Computed values

Q: What does r²SCAN+rVV10 give for a surface N atom (bonded to 5 Ti, and to N of the adsorbate; level with the adsorbate-free surface's top heavy atom) beside reacted NF3 (split into N (on N and Ti) and 3 × F (on Ti)) on clean (100) surface of TiN (θ = 0.86 nm⁻²) (remark: other products may be lower)?
A: The distance from N to its nearest bonded Ti neighbour is 2.12 angstrom, the maximum bond distance r_max(N–Ti) is 2.20 angstrom and the distance from N to the bonded N atom of the adsorbate is 1.40 angstrom.